Within HSE06-D3(BJ)//r²SCAN+rVV10, the reaction O-H* + AlMe3 → O-AlMe2* + CH4 (AlMe3 = trimethylaluminium) at a full inhibitor layer of (dimethylamino)trimethylsilane (bound by SiMe3(NMe2) + H* → SiC3H9* + C2H7N; 2.8 per nm²), less one molecule per cell, on amorphous SiO2 with 4.1 OH/nm² (1.45 nm² cell) (remark: not checked against measurements; one patch of a glass that a learned potential made; the slab has a lower form) is found to have a transition-state energy (relative to the separated reactants) of -0.22 eV, an activation barrier (from the adsorbed state) of 0.72 eV, a shift of the transition-state energy by the inhibitor (inhibited less uninhibited surface, each at its best site) of 0.66 eV, a reaction energy (from the separated reactants to the adsorbed products) of -2.55 eV and a reaction energy (from the separated reactants to the separated products) of -2.33 eV.
Within RPBE//r²SCAN+rVV10, the reaction O-ZnEt* + O3 → O-Zn(CH2CH2-OOOH)* (oxidant's insertion; following O-H* + ZnEt2 → O-ZnEt* + C2H6; the grafted Zn is bonded to one O and one OH of the surface) on hydroxylated wurtzite ZnO(0001), with 5.6 bridging OH per nm² (1.08 nm² cell) (remark: not checked against measurements; a higher saddle may lie on the way; a spin crossing wasn't calculated; one determinant describes ozone poorly; the polar slab has an unscreened field) is found to have a transition-state energy (relative to the separated reactants) of 0.08 eV and a reverse barrier of 1.47 eV.
The reaction Ru(EtCp)* + H2 → RuH(EtCp)* + H* (with that H on an atom that held the fragment) on amorphous Si3N4 with 4.3 NH2 and 4.3 NH per nm², carrying the product of N-H* + Ru(EtCp)(dmpd) → N-Ru(EtCp)* + Hdmpd (1.16 nm² cell) was studied in r²SCAN+rVV10 (remark: not checked against measurements; a higher saddle may lie on the way; an unconfirmed saddle; its edge-sharing tetrahedra may be unusually reactive; one patch of a glass that a learned potential made; the precursor's own reaction is doubtful; the reference surface relaxed to a lower form; the slab has a lower form), where its transition-state energy (relative to the separated reactants) equals 0.62 eV.
Within r²SCAN+rVV10, the reaction Mo(NtBu)2(NMe2)2 → Mo(NtBu)2(NMe2)* + NMe2* (Mo(NtBu)2(NMe2)2 = bis(tert-butylimido)bis(dimethylamido)molybdenum) at a full inhibitor layer of trimethoxy(propyl)silane (bound by Si(nPr)(OMe)3 → SiC5H13O2* + CH2O* + ½ H2; 2.0 per nm²), less one molecule per cell, on Mo (110), bare (1.54 nm² cell) (remark: not checked against measurements; from a constrained structure, not a true saddle; the inhibitors move aside, over an unknown barrier; the top may be a constrained point on the way into the layer) is found to have a transition-state energy (relative to the separated reactants) of 0.80 eV and a shift of the transition-state energy by the inhibitor (inhibited less uninhibited surface, each at its best site) of 5.46 eV.